compound	space group	case	functional	remark	result
CoNi7SiGe7	Cm	+2.25% biaxial strain in the (100) plane, other dimensions held	GGA-PBEsol	-	mean distance to the nearest neighbour 2.337 Å; shortest distance from Ni to its first shell of neighbours 2.279 Å; longest distance from Ni to its first shell of neighbours 2.918 Å
hexagonal AgCuAl₂	#187	(0001)-plane biaxial strain: -1.5%, cell clamped out of plane	GGA-PBEsol	-	mean distance to the nearest neighbour 2.595 Å; shortest distance from Ag to its first shell of neighbours 2.765 Å; longest distance from Ag to its first shell of neighbours 2.807 Å
Ta5C6	P63/mcm	on the lattice of Ta5N6	GGA-PBEsol	-	mean distance to the nearest neighbour 2.144 Å; mean distance from the C site to its 5 nearest neighbours 2.156 Å
monoclinic Ga₆PAs₂Sb₃	#6	uniaxial strain ∥ [001]: +1.5%, transverse dimensions constant	GGA-PBE	-	mean distance to the nearest neighbour 2.525 Å; shortest distance from As to its first shell of neighbours 2.493 Å; longest distance from As to its first shell of neighbours 2.543 Å
rock-salt CsI	-	(001)-plane biaxial strain: +3%, cell clamped out of plane	GGA-PBEsol	-	mean distance to the nearest neighbour 3.822 Å; shortest distance from Cs to its first shell of neighbours 3.822 Å; longest distance from Cs to its first shell of neighbours 3.937 Å
tetragonal Fe₂Co₆NiSi₃	#139	uniaxial strain ∥ [100]: +2%, transverse dimensions constant	GGA-PBEsol	-	mean distance to the nearest neighbour 2.379 Å; shortest distance from Co to its first shell of neighbours 2.357 Å; longest distance from Co to its first shell of neighbours 2.801 Å
hexagonal HfB₂	-	(0001)-plane biaxial strain: +2.4%, cell clamped out of plane	GGA-PBEsol	-	mean distance to the nearest neighbour 2.075 Å; shortest distance from B to its first shell of neighbours 1.848 Å; longest distance from B to its first shell of neighbours 1.848 Å
orthorhombic HgGeSe₂	#31	(001)-plane biaxial strain: +2.4%, cell clamped out of plane	GGA-PBEsol	-	mean distance to the nearest neighbour 2.492 Å; shortest distance from Se to its first shell of neighbours 2.417 Å; longest distance from Se to its first shell of neighbours 3.165 Å
AuAgIn6	R-3m	on the lattice of AuAgHg6	GGA-PBE	-	mean distance to the nearest neighbour 2.927 Å; mean distance from the In site to its 6 nearest neighbours 3.052 Å
ScGa3O6	P-3m1	on the lattice of ScIn3O6	GGA-PBE	-	mean distance to the nearest neighbour 2.124 Å; mean distance from the Ga site to its first shell of neighbours 2.153 Å
rhombohedral LiHg	#166	-	GGA-PBEsol	doubtful	mean distance to the nearest neighbour 2.866 Å; lattice constant c 13.22 Å
ZrSSe	-	2D sheet	GGA-PBE	-	mean distance to the nearest neighbour 2.615 Å; height between the outermost atoms 3.027 Å; lattice constant a 3.740 Å; mean distance from the Zr site to its 6 nearest neighbours 2.639 Å
Zr₂VSe₆	-	2D sheet	LDA	-	mean distance to the nearest neighbour 2.532 Å; height between the outermost atoms 3.157 Å; lattice constant a 6.152 Å; mean distance from the V site to its 6 nearest neighbours 2.504 Å
Tl4O3	P21/m	on the lattice of In4O3	PBE+D3(BJ)	-	mean distance to the nearest neighbour 2.326 Å; mean distance from the Tl site to its first shell of neighbours 2.355 Å
monoclinic TlGaSeTe	#5	under +1.12% shear between [100] and [010]	GGA-PBE	-	mean distance to the nearest neighbour 2.735 Å; shortest distance from Se to its first shell of neighbours 2.479 Å; longest distance from Se to its first shell of neighbours 2.905 Å
NiAs-type BaO	-	(0001)-plane biaxial strain: +1%, cell clamped out of plane	GGA-PBE	-	mean distance to the nearest neighbour 2.774 Å; shortest distance from Ba to its first shell of neighbours 2.774 Å; longest distance from Ba to its first shell of neighbours 2.774 Å
monoclinic Ta₂O₅	#12	(100)-plane biaxial strain: +2%, cell clamped out of plane	GGA-PBE	-	mean distance to the nearest neighbour 1.900 Å; shortest distance from O to its first shell of neighbours 1.871 Å; longest distance from O to its first shell of neighbours 2.090 Å
PtS	P42/mmc	+1.8% shear strain between [110] and [001]	r²SCAN	-	mean distance to the nearest neighbour 2.320 Å; shortest distance from Pt to its first shell of neighbours 2.320 Å; longest distance from Pt to its first shell of neighbours 2.324 Å
cubic CoCd₂TeO₆	#225	using the CoPb₂TeO₆ cell parameters	GGA-PBE	doubtful	mean distance to the nearest neighbour 2.172 Å
InGa2As3	P3m1	-	GGA-PBEsol	-	mean distance to the nearest neighbour 2.479 Å; lattice constant a 4.105 Å; lattice constant c 10.09 Å; mean distance from the As site to its 4 nearest neighbours 2.519 Å
Hf₂ZrS₂Se₄	-	2D sheet, biaxial strain ε∥ = -2%	GGA-PBE	-	mean distance to the nearest neighbour 2.598 Å; height between the outermost atoms 3.313 Å; shortest distance from Hf to its first shell of neighbours 2.527 Å; longest distance from Hf to its first shell of neighbours 2.686 Å
orthorhombic CdZnGeO₄	#74	using the CdZnSiO₄ cell parameters	GGA-PBEsol	-	mean distance to the nearest neighbour 1.940 Å; mean distance from the Ge site to its 6 nearest neighbours 1.931 Å
hexagonal YCo₅	#191	(101̄0)-plane biaxial strain: -1.5%, cell clamped out of plane	GGA-PBE	-	mean distance to the nearest neighbour 2.465 Å; shortest distance from Y to its first shell of neighbours 2.810 Å; longest distance from Y to its first shell of neighbours 3.124 Å
ordered NbSe₁.₅S₀.₅	-	2D sheet	GGA-PBEsol	-	mean distance to the nearest neighbour 2.512 Å; height between the outermost atoms 3.396 Å; lattice constant a 3.389 Å; lattice constant b 5.879 Å; mean distance from the Nb site to its 6 nearest neighbours 2.555 Å
MgZrTiO5	Amm2	+3% shear strain between [100] and [010]	r²SCAN	-	mean distance to the nearest neighbour 1.960 Å; shortest distance from Ti to its first shell of neighbours 1.808 Å; longest distance from Ti to its first shell of neighbours 2.172 Å
monoclinic PtHgSe₂	#12	-	GGA-PBE	-	mean distance to the nearest neighbour 2.490 Å; lattice constant b 3.700 Å; lattice constant c 6.424 Å; β of the conventional cell 105.1 °; mean distance from the Hg site to its 2 nearest neighbours 2.547 Å
rock-salt ZnO	#225	-	PBE+D3(BJ)	doubtful	mean distance to the nearest neighbour 2.145 Å; mean distance from the Zn site to its 2 nearest neighbours 2.145 Å
monoclinic ordered In₀.₅Ga₁.₅O₃	#8	uniaxial strain ∥ [010]: +2.25%, transverse dimensions constant	GGA-PBE	-	mean distance to the nearest neighbour 1.919 Å; shortest distance from O to its first shell of neighbours 1.847 Å; longest distance from O to its first shell of neighbours 2.243 Å
hexagonal TaMoSe₄	#187	(0001)-plane biaxial strain: +2.4%, cell clamped out of plane	rev-vdW-DF2	-	mean distance to the nearest neighbour 2.592 Å; shortest distance from Se to its first shell of neighbours 2.575 Å; longest distance from Se to its first shell of neighbours 2.610 Å
tetragonal GePbCSn	#115	(001)-plane biaxial strain: -2.4%, cell clamped out of plane	GGA-PBE	-	mean distance to the nearest neighbour 2.407 Å; shortest distance from Sn to its first shell of neighbours 2.264 Å; longest distance from Sn to its first shell of neighbours 2.585 Å
hexagonal Al₂ZnSnO₆	#187	using the Sc₂ZnSnO₆ cell parameters	GGA-PBEsol	-	mean distance to the nearest neighbour 2.030 Å; mean distance from the Al site to its 3 nearest neighbours 2.058 Å
WMo3S8	P-6m2	+2% biaxial strain in the (0001) plane, other dimensions held	PBE+D3(BJ)	-	mean distance to the nearest neighbour 2.416 Å; shortest distance from S to its first shell of neighbours 2.414 Å; longest distance from S to its first shell of neighbours 2.421 Å